Calculated properties

compound, space group, functional, plasma energy [eV], Fermi velocity vF (rms) [×10⁵ m/s], ρ0λ product [×10⁻¹⁶ Ω m²], lowest Drude plasma frequency [eV], maximum plasma frequency [eV], product of resistivity and electron mean free path along the most favourable axis [×10⁻¹⁶ Ω m²]
Ca2Ag2Ga intermetallic, C2/m, r²SCAN, 3.42, 4.27, 19.6, 2.54, 3.90, 16.0